First-principles data

rhombohedral sodium barium tungsten oxide (Na2BaW2O8) [R-3] by r2SCAN => ΔHf -2.53 eV per atom
triclinic manganese iridium phosphide (MnIrP8) [P-1] by r2SCAN => V/N 15.0 Å^3/atom
Bi2Sb [P-3m1] by r2SCAN+rVV10 => net magnetization 0.00 Bohr magnetons per atom
trigonal thallium copper sulfide (TlCu3S2) [P-3m1], temperature: 300 by Boltzmann equation in r2SCAN => mean κ_lat at T = 300 K obtained by solving the phonon Boltzmann equation with r2SCAN force constants 0.83 W m⁻¹ K⁻¹, lattice thermal conductivity along the least conductive direction at 300 K (BTE, r2SCAN) 0.44 W m⁻¹ K⁻¹, κL,max/κL,min at 300 K (r2SCAN, BTE) 2.33, mean phonon Γ/ω at 300 K (r2SCAN BTE) 5.47 %, proportion of κL due to wave-like phonon tunnelling at 300 K (Boltzmann equation, r2SCAN) 17.93 %
Na2LuIn3Te6 [P-3m1] by r2SCAN+rVV10 => calculated VBM–CBM gap 0.00 eV
triclinic (C2H6)(CH4)(HCl)2(PCl2F) [P1] by r2SCAN+rVV10 => theoretical density 1.41 g/cm^3, energy relative to the most stable decomposition products 33 meV/atom, cohesive energy Ec 3.42 eV per atom
rhombohedral AlSe (aluminum monoselenide) [R3m] by r2SCAN+rVV10 => calculated smallest direct band-gap energy Eg,dir 2.63 eV, calculated band gap in the presence of spin-orbit coupling 1.47 eV
tetragonal gallium aluminum antimonide (GaAlSb2) [I-42d], temperature: 300 by HSE06 => BTE-predicted c-direction phonon thermal conductivity κph at 300 K in HSE06 43.28 W m⁻¹ K⁻¹
trigonal sodium indium telluride (NaIn5Te6) [P-3m1] by r2SCAN+rVV10 => bulk modulus B0 43 GPa
orthorhombic zirconium tin oxide (ZrSn3O8) [Pmn21] by r2SCAN => bulk modulus B0 208 GPa
monoclinic Mg-Cu-Zn compound MgCu6Zn5 [C2/m] by r2SCAN => ΔHf -0.10 eV per atom
FeZn3 [R-3m] by a learned potential => energy above this phase of the lowest-lying other polymorph found by crystal structure prediction (both optimised with a machine-learned force field) -25 meV/atom
PrFeOS2 [Pbcm] by HSE06 (remark: 4f levels left out) => calculated VBM–CBM gap 1.82 eV
rhombohedral bismuth triiodide, temperature: 300 by Boltzmann equation in r2SCAN+rVV10 => mean κ_lat at T = 300 K obtained by solving the phonon Boltzmann equation with r2SCAN force constants 0.51 W m⁻¹ K⁻¹, lattice thermal conductivity along the least conductive direction at 300 K (BTE, r2SCAN) 0.33 W m⁻¹ K⁻¹, ratio of the largest to the smallest principal lattice thermal conductivity at 300 K in r2SCAN with van der Waals interactions 1.9, average frequency-normalised phonon broadening at 300 K from r2SCAN including dispersion interactions 3.7 %, proportion of κL due to wave-like phonon tunnelling at 300 K (Boltzmann equation, r2SCAN) 14.00 %
trigonal cesium lithium scandium fluoride (Cs3Li2ScF8) [P-3m1] by r2SCAN => theoretical density 4.03 g/cm^3, energy relative to the most stable decomposition products 40 meV/atom, cohesive energy Ec 4.56 eV per atom
orthorhombic Rb-Ag-Au compound Rb3AgAu3 [Cmcm] by r2SCAN, from the optical spectrum => Drude plasma energy ħω_p 3.40 eV
CaCo2O4 [Pnma] by DD-r2SCANH => calculated VBM–CBM gap 3.25 eV
TaSb3O8 [P-1], (011) surface by r2SCAN+rVV10 => surface energy per unit area 0.90 J m-2
rhombohedral magnesium nickel oxide (MgNiO2) [R-3m], temperature: 300, mass of: Mg, mass: 58.7 by Boltzmann equation in the hybrid HSE06, with Mg's mass set to 58.7 => mean frequency-normalised phonon broadening at 300 K from HSE06 Boltzmann transport with one element's atomic mass artificially changed 1.85 %, proportion of lattice thermal conductivity due to interband phonon tunnelling at 300 K (Boltzmann transport, HSE06, modified mass for one element) 1.02 %, 4ph share of the total scattering rate of heat-carrying phonons at 300 K (HSE06 phonon BTE, mass substitution on one element) 6.0 %, κL-weighted median phonon MFP at 300 K (HSE06 BTE, one element's atomic mass modified) 72.4 nm
tetragonal Mg3As2 (magnesium arsenide) [P42/nmc], (100) face by r2SCAN+rVV10 => surface energy per unit area 0.77 J m-2
hexagonal titanium sulfide (Ti3S4) [P63/m] by PBEsol => V/N 18.2 Å^3/atom
trigonal Ag-Zn-In compound Ag3Zn2In [P-3m1] by r2SCAN => theoretical density 9.28 g/cm^3, energy relative to the most stable decomposition products 58 meV/atom, cohesive energy Ec 2.32 eV per atom, D(EF) 0.21 per eV per atom
monoclinic TiTaSbO6 [C2] by HSE06 => calculated smallest direct band-gap energy Eg,dir 3.67 eV
tetragonal magnesium mercury cadmium sulfide (Mg2HgCdS4) [I-42m], (110) face by r2SCAN => surface energy per unit area 0.51 J m-2